Calculated properties

Task: estimate the r²SCAN on r²SCAN+rVV10 geometries result for a surface W atom (bonded to 2 H and 10 W; level with the adsorbate-free surface's top heavy atom) beside reacted PH3 (split into HP (on W) and 2 × H (on W)) on W(110) (clean surface) (coverage 0.88 per nm²) (remark: other products may be lower).
Answer: Bader charge of W (ground state) 0.24 e and Bader charge of W (with the core hole, counting its charge) -0.34 e